Calculated properties

DFT (PBEsol) gives a Zn_Ni center in Mg₂Ni₃As (R-3m) (1 of 12 replaced) a mean density of states in a window of roughly ±0.4 eV centred on E_F of 0.497 states/eV per atom.
r2SCAN meta-GGA gives a Nᵢ⁰ center in Ca₂Mg₃Zn (P6₃/mmc) (36-atom simulation cell) a mean density of states in a window of roughly ±0.4 eV centred on E_F of 0.531 states/eV per atom.
r2SCAN meta-GGA gives a neutral Ge vacancy (next to 5 Ge, 2 Nb and 3 Ti) in TiNb2Ge6 (C222) (36-atom cell) a mean density of states in a window of roughly ±0.4 eV centred on E_F of 0.370 states/eV per atom.
PET-OMat-S (machine-learned potential) gives the Ni₂SeTe₂ (001) surface (P-1) (9.9-Å-thick slab) (remark: doubtful: the cells may differ in a second way, such as a distortion that only some of them made, so their differences needn't come from the stated change) a surface energy σ of 0.0 J/m2.
DFT-LDA gives a Hᵢ⁰ center in Mg₆Y₂Zr (P6/mmm) (27 atoms per supercell, pure elements as reference) (remark: doubtful: it includes the strain energy of another functional's geometry) an E_f of -0.8 eV.
DFT (PBEsol) predicts that a Hg_Ag center in NaAgC₂N₂ (R-3m) (1 of 4 replaced) (remark: doubtful) has a net spin magnetic moment per cell of 0.479 μB and a maximum site-projected spin moment of 0.013 μB.
DFT (PBEsol) gives the (110) surface of Co2GaGe (Fm-3m) (4.0 Å film) (remark: doubtful) a maximum site-projected spin moment of 0.166 μB.
r2SCAN+rVV10 predicts that a Ti_Cr center (next to 8 Cr) in V₃Cr₄ (R-3) (1 of 16 replaced) has a mean density of states in a window of roughly ±0.4 eV centred on E_F of 0.999 states/eV per atom.
r2SCAN meta-GGA gives a Pd_Rh center (11-fold site) in TiRh₅As (P4/mmm) (1 of 20 replaced) (remark: doubtful: the average over energy may be far from the value at the Fermi level itself, and can even change the other way) a mean density of states in a window of roughly ±0.4 eV centred on E_F of 0.721 states/eV per atom.
DFT-LDA predicts that ZrCoC (P-62m) has a mean density of states in a window of roughly ±0.2 eV centred on E_F of 0.766 states/eV per atom, a spin polarization around the Fermi energy of 4.26 % and a maximum site-projected spin moment of 0.455 μB.
r2SCAN meta-GGA predicts that a Cd_Ga center in Ca₃Mg₂Ga (C2/m) (1 of 6 replaced) has a substitutional energy of 0.2 eV.
HSE06 hybrid DFT predicts that a thin film exposing the (001) face of FeRh₂Al₈ (≈11-Å-thick layer with the outermost Al substituted by Si, indices in the ordered crystal's lattice basis) has a mean density of states in a window of roughly ±0.2 eV centred on E_F of 0.162 states/eV per atom, a spin polarization around the Fermi energy of 43.82 % and a maximum site-projected spin moment of 2.658 μB.
r2SCAN+SOC predicts that a Pd_Zr⁰ center in ZrIr₂Pd (P4/mmm) (32-atom simulation cell) has a mean density of states in a window of roughly ±0.4 eV centred on E_F of 0.796 states/eV per atom.
GLLB-SC gives Ga₂GeSe (I-42d) an electron effective mass of 0.04 m_0.
DFT (PBEsol) predicts that a Fe_Ge⁰ center (site 3 of 3) in Y₂FePt₃Ge₄ (P-4m2) (30-atom simulation cell) (remark: doubtful) has a mean density of states in a window of roughly ±0.4 eV centred on E_F of 0.590 states/eV per atom, a spin polarization around the Fermi energy of -6.69 %, a net spin magnetic moment per cell of 4.402 μB and a maximum site-projected spin moment of 2.404 μB.
HSE06 hybrid DFT predicts that Fe substituting for Co in LaCoAs2 (C2/m) (1 in 8) (remark: doubtful: the cell isn't fully relaxed) has a mean density of states in a window of roughly ±0.4 eV centred on E_F of 0.125 states/eV per atom, a spin polarization around the Fermi energy of -12.24 %, a net spin magnetic moment per cell of 18.59 μB and a maximum site-projected spin moment of 3.377 μB.